When α-Cl3Tc is calculated with r²SCAN+rVV10, the energy above the convex hull is 0.0 meV/atom, the cohesive energy is 3.63 eV/atom and the calculated density is 3.39 g/cm3.